DFT results

| crystal | space group | system | method | result |
|---|---|---|---|---|
| ordered Sn0.125Si0.875 | Cm, monoclinic | -0.8% biaxial strain in the (001) plane | PET-OMat-S (machine-learned potential) | softest optical mode frequency at q = 0 (negative if unstable) 67.63 1/cm |
| Ba3MgO4 | R-3c | - | EV93 | average ε_∞ 3.994; direction-averaged n(0) 1.999; linear birefringence (e-ray index minus o-ray index) 0.055 |
| CaSnS2 | P4/mmm, tetragonal | -3% biaxial strain in the (001) plane | BEEF-vdW | calculated band-gap energy 0.0 eV |
| SrAlGaPo4 | I222, orthorhombic | - | DSH+SOC | calculated band-gap energy 0.4 eV |
| TiCrN2 | P4/mmm | - | AM05 | DOS within ~0.4 eV of E_F 0.496 states/eV per atom; spin polarization near E_F 24.59 %; highest spin moment of any atom 2.309 Bohr magnetons |
| AlCu | P6/mmm | +2.4% uniaxial strain along [1-100] | HSEsol | DOS within ~0.2 eV of E_F 0.243 states/eV per atom; uniaxial stress (tension positive) 2.949 GPa |
| Mg4ZnCdS6 | C2/m, monoclinic | at 10 GPa | DFT (PBEsol) | static dielectric constant ε_0 15 |
| AgGaSO5 | C2/c, monoclinic | - | DFT (r2SCAN) | average distance from the Ga site to its 2 nearest neighbors 1.791 Å |